Calculated properties

Crystal, Space group, System, Method, Remark, Result
Ta3N5, Cmcm, "As on Ta's site, on the 8f site with 6 N neighbours at a mean 2.09 Å, with chemical potentials relative to the elements of 0 eV for As and -1.68 eV for Ta", r2SCAN with HSE06 band edges, a lower state may be missing; not checked against measurements, E_form at the VBM (q = +4) 1.55 eV; E_form at the VBM (q = 0) 4.28 eV; E_form at the VBM (q = -2) 7.87 eV; formation energy with the Fermi level at midgap 4.28 eV
MoO2Br2 on H-precovered Mo(321) (10.8 H/nm²), -, lateral cell area: 1.11 nm², rev-vdW-DF2, it may split as it lands; a ligand has nearly left the adsorbed molecule, shortest bond from adsorbate Mo to surface Mo 2.48 angstrom; shortest Br–Mo bond length between adsorbate and surface 2.59 angstrom; shortest O–Mo bond length between adsorbate and surface 1.97 angstrom; longest molybdenum-bromine bond length in the adsorbate 3.13 angstrom; longest molybdenum-oxygen bond length in the adsorbate 2.04 angstrom
gas-phase reaction RuOF → RuO + F, -, -, a collision-limit estimate on r2SCAN-D4//PBE0-D3(BJ) with Lindemann falloff, not checked against measurements; a ground state's spin is unsure; spin-orbit coupling is treated only roughly; the products need a change of spin, "upper bound on the rate constant as log10(k/s⁻¹), 300 °C, 100 Pa N2 -30.0"
Te-for-W substitution in a freestanding 2H-phase WTe2 monolayer, -, -, rev-vdW-DF2, such values missed their lab check, (-/2-) double acceptor level above the valence band 1.30 eV; (-/2-) double acceptor level below the conduction band -0.20 eV; (-1/-2) charge transition level relative to the vacuum level -3.60 eV
Cu_3/NiAl(110) (clean surface), -, unreacted with the surface, r2SCAN+rVV10, this method missed its lab check, energy of the heaped or upright form less the flat-lying form 1.13 eV
aqueous cleavage of the Si-Si bond of SiH3-SiH3 (a cluster model of silicon) by HO2⁻ (keeping its O-O bond), -, "1 M etchant, 3 more waters treated explicitly, associative channel", PBE0-D3(BJ)/SMD//B3LYP-D4, this method missed its lab check, "Gibbs energy change ΔG for forming the prereaction complex from the separated reactants at 25 °C 28.5 kJ mol⁻¹; Gibbs free energy change at 25 °C from the separated reactants to transition state 1 (Si-O bond-forming step) 30.9 kJ mol⁻¹; relative Gibbs energy of intermediate 1 (adduct, 25 °C, separated reactants = 0) 23.5 kJ mol⁻¹; G_rel of intermediate 2 after bond scission and attachment of a new group to the center (25 °C, reference: separated reactants) 51.8 kJ mol⁻¹; ΔG(TS3, 2 H transfers) vs. separated reactants at 25 °C 63.6 kJ mol⁻¹; ΔG of the product complex vs. separated reactants (25 °C) -44.9 kJ mol⁻¹"
"indium zinc oxide (amorphous, 1 In per 2 Zn)", -, "O atom (neighbours Zn at 1.98 Å (which has 4 O), In at 2.11 Å (6 O), In at 2.13 Å (4 O), Zn at 2.26 Å (5 O); 2.56 Å from the defect) at an O vacancy (charge +1; the missing O was bonded to 4 In; nearest metals In at 1.9 Å, In at 2.0 Å, In at 2.5 Å, Zn at 2.9 Å and In at 3.0 Å)", r2SCAN meta-GGA, a learned potential made the glass; it may ionize in a larger cell; this form is never the stable one in HSE06, spin-up minus spin-down s-electron count in the atomic PAW sphere 0.007 electrons; on-site p spin magnetisation within the PAW radius 0.057 electrons
elemental silicon, #227, "relaxed shear on the (111) plane in the [11-2] direction at a fixed hydrostatic pressure of −2 GPa, stress and strain measured from equilibrium at that pressure", RPBE, not checked against measurements, ideal shear strength (first maximum of the true stress) 8.10 GPa; γ_eng at τ_peak 31.5 %